| Crystal | Space group | Case | Functional | Remark | Result |
|---|---|---|---|---|---|
| Ni<sub>3</sub>LaGe<sub>2</sub> | P6<sub>3</sub>/mmc, #194 | - | r²SCAN | - | volumetric mass density 7.88 g/cm³; energy relative to competing phases 11 meV/atom; cohesive energy 4.85 eV per atom; density of states at the Fermi energy 0.58 per eV per atom |
| BiAg<sub>2</sub>CsS<sub>3</sub> | P2<sub>1</sub>/c, #14 | - | HSE06 with spin-orbit coupling | - | calculated E<sub>gap</sub> 1.2 eV |
| Bi<sub>2</sub>SbTe<sub>3</sub> | P-3m1, #164 | - | r2SCAN+rVV10 | - | formation energy -0.2 eV per atom |
| Ir<sub>7</sub>HfN<sub>16</sub> | P1, #1 | - | r²SCAN | - | volumetric mass density 12.86 g/cm³; energy relative to competing phases 384 meV/atom; cohesive energy 5.34 eV per atom; density of states at the Fermi energy 0.17 per eV per atom |
| Te<sub>2</sub>SO<sub>7</sub> | Pmn2<sub>1</sub>, #31 | (010) surface | r2SCAN+D3 | - | ionisation energy I at the semilocal level 8.55 eV; electron affinity at the semilocal level 4.47 eV |
| Mg<sub>2</sub>CaAs<sub>2</sub> | P-3m1, #164 | - | r²SCAN | - | G-modulus 41 GPa; modulus of elasticity 98 GPa |
| PrAsTe | Pnma, #62 | - | r²SCAN | - | bulk modulus 64 GPa |
| Y2SiTe | I41/amd | (100) surface | r²SCAN | - | work function φ 3.9 eV |
| zinc-blende CdS | F-43m | interstitial H | r²SCAN | - | binding energy for single-H insertion -1.85 eV; volume change on inserting one H atom 20.7 Å³; M<sub>tot</sub>(host cell + one H atom) − M<sub>tot</sub>(host cell) 0.00 μ_B |
| AlN | - | Ne<sub>i</sub> center | r²SCAN | - | binding energy for single-Ne insertion -5.08 eV; volume change on inserting one Ne atom 9.1 Å³; M<sub>tot</sub>(host cell + one Ne atom) − M<sub>tot</sub>(host cell) 0.00 μ_B |
| Pt<sub>6</sub>As | P4/mmm, #123 | - | r²SCAN | - | formation energy -0.1 eV per atom |
| BiZr2O2 | I4/mmm | (103) surface | r2SCAN+rVV10 | - | surface energy σ 1.2 J/m^2 |
| CuIr<sub>2</sub>La<sub>3</sub> | Pnma, #62 | (101) surface | r²SCAN | - | work function φ 2.6 eV |
| Nb<sub>2</sub>Li<sub>8</sub>O<sub>9</sub> | P-1, #2 | - | HSE | - | calculated minimum vertical gap between the valence and conduction bands 4.96 eV; calculated band gap with SOC 4.94 eV |
| USnTe4 | Imm2 | - | r2SCAN+rVV10 | the magnetic order is undecided | magnetic moment 0.3 μB/atom |
| cubic perovskite CaCsF<sub>3</sub> | - | - | HSE | - | calculated minimum vertical gap between the valence and conduction bands 9.35 eV |